DFT results

Within DFT-r2SCAN, a Ga atom (bonded to 5 O; to 4 O without the defect; 3.18 Å from the defect) at an O vacancy holding one H (charge -1; as H on metal; the missing O was bonded to 4 Ga; nearest metals Ga at 1.9 Å, Ga at 2.1 Å, Ga at 2.2 Å, Ga at 2.3 Å and Ga at 3.2 Å) in amorphous form of Ga₂O₃ (remark: such values missed their lab check; a learned potential made the glass; metals trap two of the electrons, and in HSE06 such forms are almost never as stable as charge +1) is found to have a ⁷¹Ga C_Q of -17.8 MHz and a quadrupolar asymmetry parameter η_Q of 0.72.
A Ga atom (bonded to 4 O; 3.88 Å from the defect) at an O vacancy holding one H (charge +1; as H on metal; the missing O was bonded to 2 In and 1 Zn; nearest metals In at 2.0 Å, In at 2.1 Å, Zn at 2.2 Å, Zn at 3.1 Å and Ga at 3.2 Å) in InGaZnO₄ in a low-density amorphous state at 5.24 g/cm³ was studied in DFT-r2SCAN (remark: such values missed their lab check; a learned potential made the glass; the sign means little, as η is near 1), where its ⁷¹Ga C_Q equals 19.6 MHz and its quadrupolar asymmetry parameter η_Q equals 0.95.
Within r2SCAN with semicore states, a Ga atom (bonded to 4 O at 1.83 to 1.88 Å) (the lower in coupling of 2 such) in amorphous In-Ga-Zn oxide (In:Ga:Zn = 2:2:1) (defect-free, quenched sample 1) (remark: such values missed their lab check; a learned potential made the glass) is found to have a ⁷¹Ga C_Q of -20.1 MHz.
A Ga atom (bonded to 5 O at 1.87 to 2.03 Å) in non-crystalline In–Ga–Zn oxide with [In]:[Ga]:[Zn] = 2:3:1 (defect-free quenched configuration #1) was studied in LAK on r2SCAN geometries (remark: such values missed their lab check; a learned potential made the glass), where its ⁷¹Ga C_Q equals 27.6 MHz.
Within DFT-r2SCAN, a Ga atom (bonded to 4 O; 3.74 Å from the defect) at interstitial H (charge -1; as H on metal; nearest metals Zn at 1.6 Å, In at 1.8 Å, In at 3.2 Å, In at 3.4 Å and Ga at 3.5 Å) in non-crystalline In–Ga–Zn oxide with [In]:[Ga]:[Zn] = 2:1:1 (remark: such values missed their lab check; a learned potential made the glass; usually not the lowest form at this charge; includes a lasting rearrangement of the glass) is found to have a ⁷¹Ga C_Q of -15.6 MHz and a quadrupolar asymmetry parameter η_Q of 0.10.
A Ga atom (bonded to 4 O at 1.79 to 1.91 Å) (the higher in coupling of 2 such) in non-crystalline In–Ga–Zn oxide with [In]:[Ga]:[Zn] = 1:2:1 (defect-free quenched configuration #4) was studied in LAK on r2SCAN geometries (remark: such values missed their lab check; a learned potential made the glass; the sign means little, as η is near 1), where its ⁷¹Ga C_Q equals 15.3 MHz.
Within DFT-r2SCAN, a Ga atom (bonded to 4 O; 3.89 Å from the defect) at interstitial H (charge +1; as a hydroxyl; nearest metals Ga at 2.4 Å, Ga at 2.5 Å, Ga at 2.6 Å, Ga at 2.6 Å and In at 2.7 Å) in amorphous In-Ga-Zn oxide (In:Ga:Zn = 1:4:1) (remark: such values missed their lab check; a learned potential made the glass) is found to have a ⁷¹Ga C_Q of 24.2 MHz and a quadrupolar asymmetry parameter η_Q of 0.30.
A Ga atom (bonded to 4 O at 1.83 to 1.89 Å) in non-crystalline In–Ga–Zn oxide with [In]:[Ga]:[Zn] = 1:3:6 (defect-free quenched configuration #2) was studied in LAK on r2SCAN geometries (remark: such values missed their lab check; a learned potential made the glass), where its ⁷¹Ga C_Q equals 12.5 MHz.
Within LAK on r2SCAN geometries, a Ga atom (bonded to 4 O; 3.39 Å from the defect) at interstitial H (charge +1; as a hydroxyl; nearest metals Ga at 2.4 Å, Ga at 2.6 Å, Ga at 2.6 Å, Ga at 2.8 Å and Ga at 3.4 Å) in amorphous Ga-Zn oxide (Ga:Zn = 5:1) (remark: such values missed their lab check; a learned potential made the glass; includes a lasting rearrangement of the glass) is found to have a ⁷¹Ga C_Q of -10.6 MHz.
A Ga atom (bonded to 4 O; 3.53 Å from the defect) at an O vacancy (charge +2; the missing O was bonded to 2 Ga and 2 Zn; nearest metals Ga at 1.8 Å, Zn at 2.3 Å, Zn at 2.6 Å, Ga at 2.6 Å and Zn at 3.0 Å) in amorphous oxide of Ga and Zn in the atomic ratio 2:1 was studied in LAK on r2SCAN geometries (remark: such values missed their lab check; a learned potential made the glass; includes a lasting rearrangement of the glass), where its ⁷¹Ga C_Q equals 22.5 MHz.